DFT results

LaLuCu2O2Te2 (space group No. 99)
functional: PBEsol
bulk elastic modulus: 81 GPa

AgAu5Cd2 (space group No. 139)
functional: PET-MAD-S 1.6 (machine-learned potential)
bulk elastic modulus: 105 GPa

ordered Mg0.25Cd0.75Se (space group No. 215)
functional: PBEsol
bulk elastic modulus: 51 GPa

KNO2 (space group No. 5)
functional: SevenNet-0+D3(BJ) (machine-learned potential)
bulk elastic modulus: 17 GPa

W3VC4 (space group Cmm2)
functional: PBEsol
bulk elastic modulus: 379 GPa

Na3Au3H4F2 (space group No. 8)
functional: r2SCAN
bulk elastic modulus: 26 GPa

ordered In0.4Ga0.6As (space group No. 44)
functional: GFN1-xTB (tight binding)
bulk elastic modulus: 60 GPa

ordered In0.75Al0.25As0.5Sb0.5 (space group No. 156)
functional: LDA
bulk elastic modulus: 54 GPa

La2CuSiAl6 (space group No. 99)
functional: PET-OMat-S (machine-learned potential)
bulk elastic modulus: 77 GPa

MgTeO4 (space group I-4)
functional: HISS
bulk elastic modulus: 10 GPa

BaZn2Al3 (space group No. 191)
functional: PBEsol
bulk elastic modulus: 60 GPa

Ru6Zn4SiGe (space group C2/m)
functional: HSE06
bulk elastic modulus: 213 GPa

K4OBrI (space group No. 107)
functional: SevenNet-l3i5 (machine-learned potential)
bulk elastic modulus: 14 GPa

Mg2BeHgZn2Te3S3 (space group No. 1)
functional: PBEsol
bulk elastic modulus: 55 GPa

BaEuRu2Ir2Ge4 (space group No. 21)
functional: PBEsol
bulk elastic modulus: 103 GPa

ScBiSe3 (space group P21/m)
functional: r2SCAN
bulk elastic modulus: 30 GPa

MgZnGeSe4 (space group No. 82)
functional: PET-MAD-S 1.6 (machine-learned potential)
bulk elastic modulus: 34 GPa

W3Mo2Ru (space group P4/mmm)
functional: PBEsol
bulk elastic modulus: 306 GPa

Ag2HgSnSe2Te2 (space group No. 42)
functional: PET-OMat-S (machine-learned potential)
bulk elastic modulus: 39 GPa

AlGa3GeAs2Se (space group No. 8)
functional: MACE-MPA-0+D3(BJ) (machine-learned potential)
bulk elastic modulus: 66 GPa

Sc2CoAl8 (space group No. 123)
functional: MACE-MPA-0 (machine-learned potential)
bulk elastic modulus: 104 GPa

Hf4NiZn (space group Cmmm)
functional: PBEsol
bulk elastic modulus: 131 GPa

HfGaAl2 (space group No. 123)
functional: PET-OMat-S (machine-learned potential)
bulk elastic modulus: 96 GPa

Be2CdZnTe4 (space group P3m1)
functional: HISS+SOC
bulk elastic modulus: 52 GPa

VW7 (space group No. 123)
functional: PET-OMAD-S (machine-learned potential)
bulk elastic modulus: 281 GPa

WTiN (space group C2/m)
functional: SevenNet-0 (machine-learned potential)
remark: doubtful: the cell is unstable against strain in DFT
bulk elastic modulus: 285 GPa

NbOFBr2 (space group No. 5)
functional: HSE06+D3(BJ)
bulk elastic modulus: 17 GPa

LaScZn2 (space group No. 123)
functional: PBEsol
bulk elastic modulus: 65 GPa

GaN (space group No. 194)
functional: PBEsol
bulk elastic modulus: 220 GPa
observed: GaN (wurtzite, P63mc): bulk modulus 187 GPa (high-pressure X-ray diffraction)

CdSnZn2Te4 (space group No. 82)
functional: PET-OMat-S (machine-learned potential)
remark: doubtful: the cell is unstable against strain in DFT
bulk elastic modulus: 34 GPa

Zr3RuAl3Sn2 (space group P-62m)
functional: PBEsol
bulk elastic modulus: 114 GPa

LuScS2F2 (space group No. 74)
functional: PBEsol
bulk elastic modulus: 123 GPa